First-principles data

Formula & Space group & Theory & Elastic shear modulus [GPa] & E-modulus [GPa] & Negative ratio of transverse to axial strain & Crystal density [g/cm^3] & Bulk modulus (K) [GPa] & Universal anisotropy \\
\hline
Sr$_{2}$Sc$_{2}$Bi$_{2}$As & No. 139 & r2SCAN+rVV10 & 27.6 & 69.3 & 0.25 & 5.79 & 46.8 & 1.4 \\